{"formula": "conversion of adsorbed CHCHCHCCHCH and adsorbed oxygen into adsorbed CHCHCCHCHC and adsorbed OH on Rh(100)", "xc": "harmonic transition-state theory on rev-vdW-DF2", "remark": "this method missed its lab check on barriers", "log10 k_fwd (s⁻¹ per site, unit coverages) at 200 °C": 6.6, "log10 k_fwd (s⁻¹ per site, unit coverages) at 300 °C": 7.6, "log10 k_fwd (s⁻¹ per site, unit coverages) at 400 °C": 8.3, "log10 of the reverse rate coefficient in s⁻¹ per surface site at 300 °C, for unit coverages of the reacting species": 5.9}
{"formula": "conversion of adsorbed CHCCHCHCCH2C and adsorbed oxygen into adsorbed CCH2CCHCHCC and adsorbed OH on Ir(100)", "xc": "harmonic transition-state theory on r2SCAN+rVV10//rev-vdW-DF2", "remark": "the same calculation in rev-vdW-DF2 missed its lab check on barriers", "log10 k_fwd (s⁻¹ per site, unit coverages) at 200 °C": -0.9, "log10 k_fwd (s⁻¹ per site, unit coverages) at 300 °C": 1.6, "log10 k_fwd (s⁻¹ per site, unit coverages) at 400 °C": 3.4, "log10 of the reverse rate coefficient in s⁻¹ per surface site at 300 °C, for unit coverages of the reacting species": 3.1}
{"formula": "CH3CH2I* → C2H5* + I* on Ru(0001) already carrying 2.9 × 10¹⁴ CH2CHCH2/cm²", "case": "surface cell area 1.02 nm²", "xc": "harmonic transition-state theory on r2SCAN+rVV10//rev-vdW-DF2", "remark": "the same calculation in rev-vdW-DF2 missed its lab check on clean surfaces' barriers; the program warned about an electronic state", "decadic logarithm of the forward rate coefficient in s⁻¹ at 200 °C": 12.6, "decadic logarithm of the forward rate coefficient in s⁻¹ at 300 °C": 12.7, "decadic logarithm of the forward rate coefficient in s⁻¹ at 400 °C": 12.8, "log10 of the reverse rate coefficient in s⁻¹ per surface site at 300 °C, for unit coverages of the reacting species": -3.3}
{"formula": "CH3CH(CH3)OH* → CH3CH(CH2)OH* + H* on Mo(110) precovered with 5.3 Br/nm²", "case": "surface cell area 1.12 nm²", "xc": "harmonic transition-state theory on optB88-vdW//rev-vdW-DF2", "remark": "the same calculation in rev-vdW-DF2 missed its lab check on clean surfaces' barriers; the layer rearranges into a higher form than its reference, and a lower one may exist; may be too fast, as any rise to the separated fragments isn't counted", "decadic logarithm of the forward rate coefficient in s⁻¹ at 200 °C": 3.4, "decadic logarithm of the forward rate coefficient in s⁻¹ at 300 °C": 5.0, "decadic logarithm of the forward rate coefficient in s⁻¹ at 400 °C": 6.2}